At the r²SCAN level, the (010) surface plane of Cr2O7Si2 (C2/m) shows a surface energy of 1.4 J m⁻².
According to r²SCAN, the (100) surface plane of NiO3Si (C2/c) has a surface energy of 1.2 J m⁻².
According to r²SCAN+rVV10, the (010) surface plane of brownmillerite In2O5Sr2 (Ima2) has a surface energy of 1.3 J m⁻².
At the r²SCAN level, the (114) surface plane of Ga3Ta5 (I4/mcm) shows a surface energy of 2.6 J m⁻².
At the r²SCAN level, the (100) surface plane of CoOs (Pmma) shows a surface energy of 2.7 J m⁻².
At the r²SCAN+rVV10 level, the (001) surface plane of Cu2SeSnTe3Zn (Cm) shows a surface energy of 0.5 J m⁻².
At the r²SCAN+rVV10 level, the (001) surface plane of Cs2O2Pb (P-1) shows a surface energy of 0.3 J m⁻².
At the r²SCAN level, the (001) surface plane of Ag3Ba4Mg (Pmm2) shows a surface energy of 0.3 J m⁻².
According to r²SCAN, the (11-1) surface of Tb2Pt9Ge3 (C2/c) has a surface energy of 1.5 J m⁻².
According to r²SCAN+rVV10, the (111) surface plane of cubic Al3Ti has a surface energy of 1.2 J m⁻².
According to r²SCAN, the (301) surface plane of O12Sr3Ta4 (Im-3) has a surface energy of 1.3 J m⁻².
According to r²SCAN+rVV10, the (012) surface of BaLaZnTe3 (Pnma) (remark: perhaps lowered by a distortion) has a surface energy of 0.5 J m⁻².
According to r²SCAN, the (10-13) surface of WNiP2 (P63/mmc) (no spin) has a surface energy of 1.6 J m⁻².
At the r²SCAN level, the (111) surface of HfPtZn2 (Fm-3m) (remark: perhaps lowered by a distortion) shows a surface energy of 1.4 J m⁻².
At the r²SCAN level, the (112) surface plane of IrLa2O6 (P212121) shows a surface energy of 0.9 J m⁻².
According to r²SCAN, the (021) surface plane of NTi2Zr (Cmmm) has a surface energy of 2.3 J m⁻².